First-principles data

Formula & Space group & System & Theory & Remark & Result \\
\hline
gaseous HfCl3(OPh) & - & name: trichloro(phenoxo)hafnium & ωB97M-V//ωB97X-D3(BJ) & - & contribution of hafnium 5d atomic orbitals to the molecular orbital holding the excess electron in the relaxed anion 60 %; contribution of hafnium 6s atomic orbitals to the molecular orbital holding the excess electron in the relaxed anion 24 %; contribution of chlorine 3p atomic orbitals to the molecular orbital holding the excess electron in the relaxed anion 7 %; weight of the relaxed anion's excess-electron orbital outside the span of the occupied free-atom shells 8 %; rms radius of the anion orbital holding the extra electron after geometry relaxation 1.8 Å \\
gaseous MoO(SiH3)F3 & - & - & ωB97X-D3(BJ) & - & μ$_{tot}$ 1.50 D \\
aqueous [RuF2(H2O)4]²⁺ & - & octahedral, triplet & ωB97M-V/SMD//B3LYP-D4 with no outer waters & - & intrinsic atomic orbital (IAO) charge of the Ru atom 1.85 e; ⟨q$_{IAO}$⟩ of the F ligands -0.51 e; mean IAO partial charge on the H₂O ligands 0.29 e; intrinsic atomic orbital (IAO) charge of the most positive hydrogen 0.467 e; Ru atomic spin density 1.64 \\
SiO$_{2}$ film on the Si(110) substrate in model 2 & - & Si dangling bond (backed by three Si, a centre of the Pb family) (charge +1; 1.5 Å into the Si from the interface; nearest its centre are Si at 0.0 Å, Si at 2.3 Å and Si at 2.4 Å) in a stack & PBEsol on HSE06 geometries & atoms' shifts narrowly missed their lab check; one small model of the interface & initial-state Si 2p binding energy shift due to the defect, for a single atom 0.0 Å from the defect centre 1.19 eV; initial-state Si 2p binding energy shift due to the defect, for a single atom 2.3 Å from the defect centre 0.61 eV; initial-state Si 2p core-level shift (CLS) in binding energy due to the defect for a single atom at 2.4 Å from its centre (lower in value of 2 inequivalent sites there) 0.43 eV; initial-state ΔBE(Si 2p) due to the defect (single atom, higher ΔBE of 2 site types 2.4 Å from defect center) 0.58 eV; initial-state O 1s binding energy shift due to the defect, for a single atom 3.4 Å from the defect centre 0.44 eV; initial-state Si 2p binding energy shift due to the defect, for a single atom 3.4 Å from the defect centre 0.51 eV \\
gaseous ZrCl3(StBu) & - & name: (tert-butanethiolato)trichlorozirconium & binary-encounter-Bethe (BEB) theory on Hartree-Fock orbitals with an ωB97M-V threshold & not checked against measurements; Hartree-Fock's electronic state may differ from DFT's & total electron impact ionisation cross-section at 10 eV 0.124 Å²; total electron impact ionisation cross-section at 12 eV 0.611 Å²; total electron impact ionisation cross-section at 15 eV 2.88 Å²; total electron impact ionisation cross-section at 20 eV 9.05 Å²; total electron impact ionisation cross-section at 30 eV 17.6 Å²; total electron impact ionisation cross-section at 50 eV 24.5 Å² \\
single Mo atom on freestanding pristine monolayer 1T-ZrS$_{2}$ & - & at its adsorption site & r2SCAN+rVV10 & this method missed its lab check & normal distance to the central plane of the 2D layer 2.19 Å \\
Mo(110) with one threefold-site O atom per two top-layer Mo atoms (2×1 periodicity) & - & N atom (in C9H17HfN2; bonded to 2 C and Hf, and to Mo of the surface) of reacted HfCp(NMe2)3 (split into C9H17HfN2 (on Mo and O) and C2H6N (on Mo)), θ = 0.89 nm⁻² & RPBE ΔSCF on r2SCAN+rVV10 geometries & not checked against measurements; other products may be lower & N 1s CLS (ref.: N bonded to 2 C and Hf in HfCp(NMe2)3 gas, WF of adsorbate-free surface added) 0.23 eV \\
magnesium- and titanium-codoped wurtzite AlN, with 16.7% and 16.7% of cation sites occupied, respectively & - & (0001) film, +3% biaxial strain, one Al$_{32}$Mg$_{8}$Ti$_{8}$N$_{48}$ SQS, single-domain & r2SCAN+rVV10 & not checked against measurements & piezoelectric constant e$_{31}$ -0.47 C/m²; piezoelectric constant e$_{15}$ -0.05 C/m²; e$_{31}$,f -2.92 C/m² \\
amorphous In-Ga-O with In:Ga = 2:1 & - & In atom (neighbours O at 2.07, 2.08, 2.14, 2.28 and 2.29 Å; nearest metal In at 3.04 Å; 2.19 Å from the defect) at an O vacancy (charge +1; the missing O was bonded to 4 In; nearest metals In at 2.1 Å, In at 2.2 Å, In at 2.4 Å, In at 2.5 Å and Ga at 3.4 Å) & DFT-r2SCAN & a learned potential made the glass; it may ionize in a larger cell; this form is never the stable one in HSE06 & s-channel spin population in the atom's projector augmented-wave sphere 0.022 electrons; p component of the local spin magnetization in the PAW sphere 0.015 electrons; l = 2 spin population in the atom's PAW augmentation sphere 0.005 electrons \\
clean (0001) surface of cobalt & - & tricarbonyl(trimethylenemethane)ruthenium adsorbed on a full inhibitor layer of butanethiol (bound by BuSH → C4H9S* + ½ H2; 6.1 per nm²), supercell area 1.47 nm², p$_{gas}$ = 10 Pa & transition-state theory on optB88-vdW//r2SCAN+rVV10 & not checked against measurements; with estimated vibrations & log10 θ$_{eq}$ of the intact molecule at 250 °C, neglecting reactions -10.8 \\
the gas-phase dissociation HfCp(NH2) → Hf(NH2) + Cp & - & - & PBE0-D3(BJ)//ωB97X-D3(BJ) & not checked against measurements & ΔE$_{diss}$(0 K) 4.31 eV \\
reactant complex of the gas-phase reaction Si(CH3)3(OCH3) + Si(OH)3(Si(OH)3) → Si(CH3)3(Si(OH)3) + Si(OH)3(OCH3) & - & singlet; second reactant: a molecular model of an oxygen vacancy, which is an Si-Si bond; surface modeled: silica & ωB97X-D3(BJ) & - & entropy difference ΔS vs. free reactants (298 K, 1 bar) -184.6 J/(mol K); net Hirshfeld charge on the first reactant moiety 0.15 e \\
C$_{2}$H$_{6}$ on amorphous HfO$_{2}$ with 6.7 OH/nm² & - & undissociated, 0.84 molecules/nm² & r2SCAN+rVV10 & one small patch, and a learned potential made the glass & min. nonbonded d(H···Hf), H in adsorbate, Hf in surface 3.18 Å; largest Δr(C–H) upon adsorption 0.005 Å; largest C-C bond length change upon adsorption 0.002 Å \\
rutile TiO2 with 1 Sn for Ti in 8 formula units & - & (110) film at +2% biaxial strain, space group Cm, the ideal rutile cell's axes a ≤ b, single domain at 0 K and fixed strain & DFT-PBEsol & the same calculation in r2SCAN+rVV10 missed its lab check; the cell is polar, so this may be a frozen ferroelectric's response; undoped rutile TiO2 comes out much too soft & smallest principal static dielectric constant ε$_{s}$,min 85.0; intermediate principal static dielectric constant 99.0; largest principal static dielectric constant 203 \\
the gas-phase reaction SiMe3(StBu) → SiMe3(SH) + Me2C=CH2 & - & - & transition-state theory on ωB97M(2)//PBE0-D3(BJ) & not checked against measurements & log10(k∞/s⁻¹) at 200 °C -12.5; log10(k∞/s⁻¹) at 300 °C -7.8; log10(k∞/s⁻¹) at 400 °C -4.5 \\
CoSi$_{2}$ & #225 & cubic fluorite, under negative hydrostatic pressure & DFT-r2SCAN & not checked against measurements & theoretical strength in hydrostatic tension at the first true-stress peak 29.0 GPa; average engineering linear strain at the stress maximum 14 %; σ$_{ideal}$/(3B) 0.049 \\